At the DFT-PBEsol level, the (100) facet of Pd2Te2SeS (space group P2_1, no. 4) (6.1-Å-thick slab) shows an electron affinity of 4.52 eV. According to DFT-PBEsol, the (100) facet of In5N2PAs2 (space group Imm2, no. 44) (7.8-Å-thick slab) has an electron affinity of 4.37 eV. At the HLE17 level, the (11-20) facet of ScKSeTe (space group R3m, no. 160) (8.2-Å-thick slab) shows an electron affinity of 3.80 eV. According to DFT-PBEsol, the (100) facet of AlInS2 (space group I4/mcm, no. 140) (3.9-Å-thick slab) has an electron affinity of 5.08 eV. At the DFT-HSE06 level, the (100) surface of PuOBr (space group P4/nmm) (10.1 Å film) (remark: doubtful) shows an electron affinity of 1.98 eV. At the DFT-PBEsol level, the (100) facet of MoKPO5Cl (space group P4/nmm, no. 129) (12.9-Å-thick slab) shows an electron affinity of 4.57 eV. At the r2SCAN+SOC level, the (001) facet of IrPTe (space group Pbca, no. 61) (18.3-Å-thick slab) shows an electron affinity of 4.27 eV. According to DFT-HSE06, the (110) surface of monoclinic ZrO2 (space group P21/c) (3.6 Å film) has an electron affinity of 2.08 eV. Measurements on ZrO2 (phase not stated) find an electron affinity of 2.07 eV.